Calculated properties

amorphous In-Ga oxide (In:Ga = 2:1), O atom (neighbours In at 2.11 Å (which has 5 O), In at 2.12 Å (6 O), In at 2.29 Å (5 O), In at 2.57 Å (6 O); 2.57 Å from the defect) at an O vacancy (charge 0; the missing O was bonded to 3 In; nearest metals In at 1.6 Å, In at 1.9 Å, In at 2.3 Å, In at 3.3 Å and In at 3.5 Å); HSE06 on r2SCAN geometries (remark: such values missed their lab check; a learned potential made the glass); oxygen-17 quadrupolar coupling C_Q -3.67 MHz; EFG asymmetry parameter η 0.50
single Cu adatom at an Bi-substituted B-type step of Cu(111), with every second edge atom replaced by Bi; PBEsol (remark: the same calculation in r2SCAN+rVV10 missed its lab check on barriers; the adatom is metastable, as it's lower once it enters or rearranges the surface; it may sink or react before it hops; the added element's arrangement is assumed); hopping barrier for interlayer transport down the step, measured from the upper-edge site 0.914 eV; excess energy of the hop-down transition state over the terrace-hop transition state 0.849 eV
the reaction AlH(CH3)2I* + Cu* → Al(CH3)2I* + CuH* on Al/Cu-terminated θ-CuAl2(101); rev-vdW-DF2 (remark: this method puts whole depositions too far uphill; a bond is so stretched that an adsorbate may be little more than its pieces; an adsorbate has partly split); reaction energy for separately adsorbed reactants and products 0.15 eV
B4 zinc monoxide, Li_i-Cu_Zn complex, charge 0, Cs symmetry, local vibrational mode: the highest of 7, mostly of atoms other than the defect's Li; r²SCAN; squared amplitude of the normalized mass-weighted eigenvector on an O atom close to the defect 0.57; kinetic energy fraction of the mode localized on a Cu neighbor at 2.19 Å from the defect Li 0.20; mode kinetic energy fraction on O at 2.13 Å from the defect's Li 0.14
amorphous solid Ru30Si45N25, amorphized by a melt-quench cycle; r2SCAN on PBEsol geometries (remark: a learned potential made the glass); g(E_F) 0.25 states/(eV atom)
quartz (silicon(IV) oxide) [#154], Na_i-Ge_Si complex, net magnetization 0 μB (q = +1), 1 μB (q = 0), metastable geometry for q = +1; r²SCAN (remark: one charge is never the lowest (negative U); such energies were too low in their lab check); vertical photoionization energy for electron emission from charge state 0 4.67 eV; photon energy of vertical emission on hole capture at charge 0, if radiative 1.94 eV
indium gallium oxide (amorphous, 1 In per 2 Ga), Ga atom (bonded to 6 O; to 5 O without the defect; 2.35 Å from the defect) at interstitial H (charge -1; as a hydroxyl; nearest metals Ga at 2.3 Å, Ga at 2.5 Å, In at 2.5 Å, Ga at 2.9 Å and In at 3.0 Å); HSE06 on r2SCAN geometries (remark: such values missed their lab check; a learned potential made the glass; metals trap two of the electrons, and in HSE06 such forms are almost never as stable as charge +1; includes a lasting rearrangement of the glass; the sign means little, as η is near 1); gallium-71 quadrupolar coupling C_Q 12.6 MHz
sulfur-doped AlP (F-43m) with a dopant concentration of 3.8×10²⁰ atoms/cm³ (1.56% of the phosphorus replaced), non-SOC calculation, ordered array of neutral impurities, host at its undoped r2SCAN lattice constants; TASK on r2SCAN geometries (remark: the same calculation in HSE06 missed its lab check); optical effective mass for the same electron doping modeled by a rigid Fermi-level shift in the undoped host 0.374 m_e; unscreened ħω_p (undoped host, rigid bands, same electron concentration) 1.18 eV
amorphous HfO2 with a surface OH density of 6.7 nm⁻², Cl atom (bonded to Ga; accepting an H bond from O; one of 2 alike) of intact adsorbed GaCl3, surface coverage 0.84 nm⁻²; HSE06 ΔSCF on r2SCAN+rVV10 geometries (remark: its lab check passed, but had no case like this; one small patch, and a learned potential made the glass; a bond of the surface opens); Cl 2p3/2 core-level binding energy (CLBE, from the surface's pre-adsorption vacuum level, aligned to one measured peak) 204.08 eV
bare Ag(111) substrate, ordered monolayer of the phosphonic acid C18H39O3P (R-PO(OH)2 → RPO3* + H2, R = octadecyl), 4.63 molecules per square nanometre, with 1 in the computational cell; rev-vdW-DF2 (remark: this kind of calculation missed its lab check); film thickness from the topmost atom of the uncoated substrate to the topmost atom of the monolayer, ignoring hydrogen 20.9 Å
amorphous-phase Zn2SiO4, reaction Zn-O + NH3 → Zn-NH2 + H-O of one molecule with one Zn-O bond, one typical bond of length 2.07 Å, attacked Zn linked to 4 O, leaving O linked to 1 Si and 3 Zn making 98°, 113° and 121° with the bond, molecule in place, unreacted; r2SCAN+rVV10 (remark: a learned potential made the glass; other bonds change too); Zn–O distance for the scissile bond (attacked to departing atom) 3.73 Å; internuclear distance r between the attacked zinc and the nitrogen of the attacking molecule 2.80 Å; separation of the migrating hydrogen from the molecule-derived nitrogen 1.03 Å; interatomic distance between the departing O and the migrating H 3.40 Å
O vacancy with added H and Cl near the interface of SiO2 on Si0.75Ge0.25(001) strained to Si, distance from interface 1 into the Si0.75Ge0.25: 0.3 Å; r²SCAN (remark: one site in one model; not checked against measurements); passivation reaction energy (negative if exothermic) exchanging atoms with H2 molecules and Cl2 molecules at a Fermi level at mid-gap of Si0.75Ge0.25 -1.99 eV; passivation reaction energy (negative if exothermic) from HCl (Fermi level at mid-gap of Si0.75Ge0.25) -1.02 eV
wurtzite GaN [P63mc], Sn on Ga's site next to interstitial F, charge +1, spin 1/2, about C1 symmetry, nucleus: Ga with 4 N at 1.89 to 1.95 Å, 1.89 Å from the atom with the most spin; DD-PBE0 on HSE06 geometries (remark: the isotropic part lacks core polarization); gallium-69 contact hyperfine constant -102 MHz; ⁶⁹Ga anisotropic hyperfine parameter b (A∥ = a + 2b) 2.30 MHz
amorphous 1:3:6 indium-gallium-zinc oxide, Ga atom (with a share of the trapped electrons; neighbours O at 1.85, 1.88 and 1.90 Å; nearest metal Zn at 2.38 Å; 2.46 Å from the defect) at an O vacancy holding one H (charge -1; as H on metal; the missing O was bonded to 2 Ga and 1 Zn; nearest metals Ga at 1.7 Å, Zn at 1.9 Å, Ga at 2.5 Å, Zn at 3.2 Å and Ga at 3.3 Å); LAK on r2SCAN geometries (remark: such values missed their lab check; a learned potential made the glass; it may ionize in a larger cell; metals trap two of the electrons, and in HSE06 such forms are almost never as stable as charge +1); gallium-71 quadrupolar coupling C_Q 12.0 MHz; EFG asymmetry parameter η 0.84
rutile tin(IV) oxide, In_Sn-In_Sn complex, charge 0, spin 1, about Cs symmetry, nucleus: In with 6 O at 2.07 to 2.30 Å, part of the defect, 2.25 Å from the atom with the most spin; HSE06 (remark: the isotropic part lacks core polarization); A_iso(¹¹⁵In) -51.5 MHz; anisotropic ¹¹⁵In hyperfine interaction constant b (A∥ = a + 2b) -1.13 MHz
fluorinated silica glass (SiOF) at 7 at.% F (simulated as Si36F8O68), reaction Si-O + H2S → Si-SH + H-O of one molecule with one Si-O bond, at one 1.59 Å bond picked as typical, with the attacked Si bonded to 1 F and 3 O, and the leaving O to 2 Si at an angle of 153° to the bond; r2SCAN on r2SCAN+rVV10 geometries (remark: barely checked against measurements; the glass is a bond-switching model; probably about 0.2 eV too low, to judge by coupled cluster on molecules; the attacked bond doesn't fully break); transition state energy E_TS (referenced to the free gas and pristine glass) 2.36 eV; E_TS − E(lowest state of the molecule beside the bond) 2.35 eV
the reaction MoO2Br2* + Si* → MoO2Br* + SiBr* on Si-terminated Mo3Si(110) precovered with 17.7 Si per nm², 1.35 nm² cell; optB88-vdW//rev-vdW-DF2 (remark: the same calculation in rev-vdW-DF2 missed its lab check on clean surfaces' barriers; the surface itself rearranges; an adsorbed state may be short-lived; the layer rearranges into a higher form than its reference, and a lower one may exist; the search may have missed a lower arrangement of the layer; a lower path, on which other bonds change too, may exist; a lower minimum lies just before the saddle); E_a relative to separately adsorbed reactants 0.21 eV
adsorbate-free Ta(110), surface Ta atom (bonded to H and 10 Ta; level with the adsorbate-free surface's top heavy atom; one of 4 alike) beside the adsorbed product of the step SiH3* → SiH2* + H* (earlier: SiH4 dissociates at its bond to H), surface coverage 0.81 nm⁻²; PBEsol ΔSCF on r2SCAN+rVV10 geometries (remark: its lab check passed, but had no case like this; the product may have lower forms); E_B(Ta 4f7/2) (E_F = 0, calibrated to one experimental line) 21.90 eV; Ta 4f7/2 BE shift from the substrate signal 0.33 eV
amorphous-phase Hf2Si2O5N2, reaction Si-O + HCl → Si-Cl + H-O of one molecule with one Si-O bond, site selected as typical, Si–O distance 1.67 Å, first shell of 2 O and 2 N for the attacked Si and 2 Si for the leaving O, Si–O–Si = 129°; r2SCAN on r2SCAN+rVV10 geometries (remark: not checked against measurements; a learned potential made the glass; other bonds change too; the search is unsure in glasses with a metal); encounter complex energy relative to the infinitely separated molecule and glass 1.84 eV
zinc-blende Si0.5Ge0.5, Ir_Si center, ordered alloy, total magnetic moment 1 μB for q = 0 and 0 μB for q = -1; HSE06 + one-dimensional multiphonon theory (remark: the same atoms are lower as another defect; the spin is unsure; from an extrapolated curve; other routes probably dominate; such values missed their lab check badly, and real capture can be far faster); σ_p(T = 300 K) for direct multiphonon capture of a hole at a defect of charge -1 1.2e-22 cm²; σ_p(T = 450 K) for direct multiphonon capture of a hole at a defect of charge -1 3.2e-20 cm²; hole capture coefficient C_p at 300 K by direct multiphonon capture, initial charge state -1 2e-15 cm³/s; E_a(σ_p) near 300 K, q = -1 before capture 0.39 eV
H-terminated Si(001)-(2×1) except at the reaction site, reaction AsCl3(g) → AsCl2* + Cl* (dissociative adsorption) at neighbouring atoms of two dimers in one row (bare Si and bare Si), in-plane supercell area 2.36 nm²; ωB97M-V//r2SCAN+rVV10 (remark: not checked against measurements); ΔE_ads before reaction (negative if bound) -0.80 eV; reaction energy with the separated reactants as the zero of energy, to the product -3.85 eV
Ta-substituted RuAl(110) (one Al replaced in the terminating Al/Ru plane); rev-vdW-DF2 (remark: this method missed its lab check on pure metals); E_f(Ta_Al) with respect to solid Ta and Al 0.01 eV; E_segr from a like site at 4.2 Å depth to this site (negative if exothermic) 0.47 eV
cobalt disilicide (CoSi2) [#225], In_Si center; r²SCAN; QTAIM atomic charge q(In) 0.57 e; magnetic moment on the In atom 0 Bohr magnetons; minimum In-Co distance 2.45 Å; minimum In-Si distance 2.73 Å
borosilicate glass with four B to 15 Si (modelled as Si30B8O72), reaction B-O + H2 → B-H + H-O of one molecule with one B-O bond, at one 1.36 Å bond picked as typical, with the attacked B bonded to 3 O, and the leaving O to 1 B and 1 Si at an angle of 125° to the bond; PBE0-D3(BJ) on r2SCAN+rVV10 geometries (remark: the glass is a bond-switching model; the attacked bond doesn't fully break); computed HOMO–LUMO gap of the transition-state cell at Γ 7.85 eV; computed Γ-point band gap of the product supercell 7.35 eV